r2SCAN+U gives the magnesium neptunium oxide Mg₃NpO₆ (space group R-3, #148) an unsigned on-site spin magnetic moment (Np, w/ SOC) of 0.97 μB.
r2SCAN+rVV10 predicts that Y4InSe3 (space group I4/mmm) has an elastic constant C11 of 182 GPa, an elastic constant C12 of 21.3 GPa, an elastic constant C13 of 19.5 GPa, an elastic constant C33 of 178 GPa, an elastic constant C44 of 29.1 GPa and an elastic constant C66 of 29.5 GPa.
r2SCAN+rVV10 predicts that the rubidium ytterbium telluride Rb₂YbTe₂ (space group Ibam, #72) has a hull distance of 77 meV/atom, an E_coh of 3.16 eV per atom, a volumetric mass density of 4.46 g/cm3 and a ΔE_f with SOC of -1.355 eV per atom.
r²SCAN predicts that BiMgTeO₆ (space group P-31c, #163) has a real permittivity ε′ at 633 nm of 3.8 and an imaginary part of the dielectric constant at a wavelength of 633 nm of 1.8.